Calculated properties

amorphous InGaZnO4 with a low mass density of 5.53 g cm⁻³, In atom (neighbours O at 2.06, 2.09, 2.30, 2.35 and 2.38 Å; H at 1.92 Å; nearest metal Zn at 3.14 Å; 1.92 Å from the defect) at an O vacancy holding two H (charge +2; as one H on metal and a hydroxyl; the missing O was bonded to 2 In and 1 Zn; nearest metals In at 2.1 Å, In at 2.1 Å, Zn at 2.6 Å, Zn at 3.6 Å and Zn at 3.6 Å)
functional: DFT-r2SCAN
remark: not checked against measurements; a learned potential made the glass; without the cell's charged background, about 0.2 eV higher per unit of positive charge; with the core hole its sign may differ
initial-state In 1s core-level binding energy shift relative to the In average in the defect-free film: 0.41 eV
initial-state indium 1s core-electron binding energy minus that of the same atom without the defect: 0.54 eV